Computed values

## Sn2AsSe (R-3m)
PBEsol results
intrinsic resistivity at 300 K: 37.0 micro-ohm cm

## ZrYC2 (P4/mmm, no. 123), at the lattice parameters of YZrN2
r2SCAN results
intrinsic resistivity at 300 K: 9.3 micro-ohm cm

## LiAu3 (Pm-3m, no. 221), at the lattice parameters of Au3Cu
PBEsol results
intrinsic resistivity at 300 K: 7.5 micro-ohm cm

## Ba2AgO4 (I4/mmm)
r2SCAN results
intrinsic resistivity at 300 K: 28.0 micro-ohm cm

## Nb3HfCN3 (Pm-3m, no. 221)
PBEsol results
intrinsic resistivity at 300 K: 33.9 micro-ohm cm

## AlY3N (Pm-3m, no. 221), -0.8% equibiaxial strain in (111)
r2SCAN results
intrinsic resistivity at 300 K: 24.7 micro-ohm cm

## Zr2N (Pnnm, no. 58)
PBEsol results
intrinsic resistivity at 300 K: 23.1 micro-ohm cm

## ZrYGe (P4/nmm, no. 129)
PBEsol results
intrinsic resistivity at 300 K: 54.3 micro-ohm cm

## L10 PtPd (P4/mmm)
PBEsol results
intrinsic resistivity at 300 K: 7.8 micro-ohm cm

## Al6CuAg (P4/mmm, no. 123)
r2SCAN results
intrinsic resistivity at 300 K: 6.1 micro-ohm cm

## CaN2 (I4/mmm, no. 139), at the lattice parameters of SrN2
r2SCAN results
remark: doubtful
intrinsic resistivity at 300 K: 75.5 micro-ohm cm

## Ag4Si (Cmmm, no. 65)
PBEsol results
intrinsic resistivity at 300 K: 9.5 micro-ohm cm